Computed values

* Mg4MnO5 (magnesium manganese oxide) [I4/m], double counting: following, kelvin: 600: PBEsol+DMFT at 600 K with no U on the anions magnetic-ion PDOS normalized to the total DOS at the poorer DMFT gap edge (0 when the gap is absent or determined by a wide band) 0.0 %
* KMnI4 (potassium manganese iodide) [Fdd2]: DFT-PBE D_calc 3.04 g cm⁻³, ΔE vs. competing phases 44 meV atom⁻¹, cohesive energy Ec 2.35 eV per atom